Calculated properties

Task: estimate the PET-OMat-S (machine-learned potential) result for ZrIr2SiGe (I4mm).
Answer: elastic constant C44 38.44 GPa, Poisson's ratio (Hill average) 0.347, longitudinal speed of sound in a polycrystal 4.798 km/s, transverse speed of sound in a polycrystal 2.323 km/s and elastic Debye temperature 305.9 K

Q: What does r2SCAN give for Ta8Nb2Pd (C2/m) (+0.8% uniaxial deformation along [010])?
A: The density of states within about 0.4 eV of the Fermi level is 0.922 states/eV per atom, the energy relative to the unstrained cell is 0.569 meV/atom and the uniaxial stress, positive in tension is 1.323 GPa.

Q: What does HISS give for Pu2Pt2Ga (P4/mbm) (remark: not the ground state)?
A: The magnetic moment is 2.04 μB/atom.

Q: What does PBEsol give for HfIrSb (P-42m)?
A: The longitudinal speed of sound in a polycrystal is 4.318 km/s, the transverse speed of sound in a polycrystal is 2.237 km/s and the elastic Debye temperature is 269.9 K.

Task: estimate the r2SCAN result for Sn4Ge4SeSTe6 (P-1) (+2.4% (001) biaxial strain, out-of-plane dimension fixed).
Answer: energy relative to the unstrained cell 11.74 meV/atom and mean in-plane stress, positive in tension 2.709 GPa

Q: What does PBEsol give for Rb2ZrI3Br3 (R-3m) (at a pressure of 2 GPa)?
A: The computed smallest direct gap is 1.519 eV.

Task: estimate the PET-OMat-S (machine-learned potential) result for Fe8CoNi (P3m1).
Answer: lowest optical phonon at the zone centre (negative if imaginary) 56.13 cm⁻¹

Task: estimate the rev-vdW-DF2 result for TiPt2S3Se3 (Cm).
Answer: mean distance from the Ti site to its 6 nearest neighbours 2.494 Å

Task: estimate the MACE-MPA-0 (machine-learned potential) result for CoPt4Ni8 (C2/m).
Answer: shear modulus (Hill average) 87.60 GPa, Young's modulus (Hill average) 231.9 GPa, Poisson's ratio (Hill average) 0.324, longitudinal speed of sound in a polycrystal 5.025 km/s, transverse speed of sound in a polycrystal 2.566 km/s and elastic Debye temperature 368.2 K

Task: estimate the HSE06 result for Nb3Mo5 (P4/mmm) (remark: without LO-TO splitting).
Answer: highest zone-center phonon 279 cm-1

Task: estimate the rVV10 result for PdSnSe4 (C2/m) (C2/m symmetry prior to optimization).
Answer: bulk modulus 46 GPa

Q: What does HSE06 give for HgSnGePAs (Pm) (remark: doubtful)?
A: The computed band gap is 0.28 eV.

Q: What does r2SCAN give for Ni3Pb (Pm-3m) (on the lattice of Pd3Pb)?
A: The computed band gap is 0.00 eV.

Q: What does rev-vdW-DF2 give for Hf2NbSe2Te4 (P3m1) (ε_biax = +3% in the (0001) plane)?
A: The volume is 28.0 Å³/atom.

Task: estimate the HSE06 result for In3Ga2Sb5 (P4/mmm).
Answer: computed band gap 0.00 eV

Task: estimate the HSE06 result for Ta4Sb2AsP (P-3m1).
Answer: density of states within about 0.2 eV of the Fermi level 0.332 states/eV per atom